Computed values

Task: estimate the a mean-field microkinetic model on RPBE//rev-vdW-DF2 (worse than guessing on published processes) result for thermal ALD of CuAl2 on Al-terminated θ-CuAl2(001) from [Cu(Me-amd)]2, then AlH(CH3)2 (doses: 10 Pa for 2 s then 100 Pa for 10 s, with 5 s purges, Me-amd: N,N'-dimethylacetamidinate) (remark: this model missed its lab check; growth from the precursor alone may be false; the precursor already loosens a ligand as it lands; the model has no sink for the precursor's carbon, so any that stays limits growth; saturation is unsure, as dense layers rebuild the surface; the cycles deposit an excess of the co-reactant's metal, with solid AlN favoured; the co-reactant alone keeps depositing its own metal).
Answer: net Al growth per cycle (200 °C) 260 atoms/nm², net Cu growth per cycle (200 °C) 0.00 atoms/nm², net Al growth per cycle (300 °C) 1100 atoms/nm² and net Cu growth per cycle (300 °C) 0.010 atoms/nm²

Task: estimate the ωB97M-V//r2SCAN+rVV10 result for the reaction O-H* + Ru(EtCp)2 → O-Ru(EtCp)* + EtCpH (Ru(EtCp)2 = bis(ethylcyclopentadienyl)ruthenium) at a full inhibitor layer of butylphosphonic acid (bound by BuPO3H2 + OH* → PC4H10O3* + H2O; 4.7 per nm²), less one molecule per cell, on a-Ta₂O₅ with an OH site density of 4.7 sites/nm² (A = 1.27 nm² per cell) (remark: not checked against measurements; one patch of a glass that a learned potential made; the reference layer relaxed to a lower form; the separated products may be too high; the slab has a lower form).
Answer: reaction energy (from the separated reactants to the separated products) 1.77 eV

Q: What does harmonic transition-state theory on optB88-vdW//rev-vdW-DF2 give for the reaction (Cp)* → CHCHCHCHCH* on Rh(111) precovered with 3.0 I per nm² (in-plane cell area 1.01 nm²) (remark: the same calculation in rev-vdW-DF2 missed its lab check on clean surfaces' barriers)?
A: The log10 of the forward rate constant in s⁻¹ (200 °C) is -0.4, the log10 of the forward rate constant in s⁻¹ (300 °C) is 2.0, the log10 of the forward rate constant in s⁻¹ (400 °C) is 3.7 and the log10 of the backward rate constant in s⁻¹ (300 °C) is 6.7.

Task: estimate the r2SCAN with HSE06 band edges result for silicon replacing indium in cubic In₂O₃ (Wyckoff site 8a, coordination number 6 with O ligands, mean distance 2.18 Å, each chemical potential equal to the energy per atom of the pure element) (remark: not checked against measurements).
Answer: formation energy with Fermi level in mid gap -2.95 eV and most stable charge with Fermi level in mid gap 1 e